DFT results

Crystal; Case; Theory; Remark; Result
a free-standing (-111) film of 5 cation layers cut from monoclinic (P21/c) Hf0.5Zr0.5O2; Hf and Zr in alternate planes, with 6 H2O taken up on each face per 44 Å² cell; r2SCAN+rVV10; "not checked against measurements; some molecules are loosely bound and turn easily; sensitive to the arrangement of H"; "mean bond length of OH bound to 2 cations (at the face with the lower vacuum level) 2.20 Å; mean Bader charge of OH bound to 2 cations (at the face with the lower vacuum level) -0.70 e; mean Bader charge of H2O bound to no cations (at the face with the lower vacuum level) -0.01 e; mean bond length of H2O bound to 1 cation (at the face with the lower vacuum level) 2.26 Å; mean Bader charge of H2O bound to 1 cation (at the face with the lower vacuum level) 0.01 e"
a free-standing (111) film of 3 cation layers cut from polar orthorhombic (Pca21) HfO2; polar axis c, with 4 H2O taken up on each face and 1 × (H⁺ taken off on the positive face and H⁺ added on the negative face) per 45 Å² cell; r2SCAN+rVV10; not checked against measurements; "mean bond length of OH bound to 2 cations (at the polarization's positive face) 2.18 Å; mean Bader charge of OH bound to 2 cations (at the polarization's positive face) -0.69 e; mean bond length of H2O bound to 1 cation (at the polarization's positive face) 2.28 Å; mean Bader charge of H2O bound to 1 cation (at the polarization's positive face) -0.01 e"